Calculated properties

tetragonal Nb2GaSb3 (#115) by r2SCAN => resistivity ρ at 300 K 55.3 micro-ohm cm